Computed values

compound; system; theory; remark; ⁷¹Ga quadrupolar coupling constant C_Q [MHz]; quadrupolar asymmetry parameter ηQ
a-InGaZnO (In:Ga:Zn = 1:1:4); "Ga atom (bonded to 4 O; 3.13 Å from the defect) at an O vacancy with one H 3.8 Å away (charge -1; as H on metal; the missing O was bonded to 1 In, 1 Ga and 2 Zn; the metals nearest to the vacant site are Zn at 1.6 Å, In at 1.6 Å, Zn at 2.1 Å, Zn at 2.4 Å and Ga at 2.9 Å)"; DFT-r2SCAN; "such values missed their lab check; a learned potential made the glass; it may ionize in a larger cell; metals trap two of the electrons, and in HSE06 such forms are almost never as stable as charge +1"; 7.7; 0.37